Simulation summary

| Compound | Case | Theory | Remark | Energy of the conduction valley at 0.33 of the way from Γ to Z relative to the band edge in the undoped host [eV] | Change on doping in the energy of the conduction valley at 0.33 of the way from Γ to Z relative to the band edge [eV] |
|---|---|---|---|---|---|
| Si3Ge (P-4m2) doped with beryllium to 7.5×10²⁰ cm⁻³ (2.08% of the silicon sites) | ordered alloy, neutral dopants (periodic supercell), site neighbored by 2 Si and 2 Ge, pristine r2SCAN lattice, site symmetry mm2, spin-orbit coupling excluded | HSE06 on r²SCAN geometries | not checked against measurements; another form is close in energy, and other methods may prefer it | 0.179 | 0.002 |
| Si3Ge (P-4m2) doped with gallium to 2.5×10²⁰ cm⁻³ (0.694% of the silicon sites) | ordered alloy, neutral dopants (periodic supercell), site neighbored by 2 Si and 2 Ge, pristine r2SCAN lattice, site symmetry mm2, spin-orbit coupling excluded | r2SCAN | not checked against measurements; another form is close in energy, and other methods may prefer it | 0.189 | -0.002 |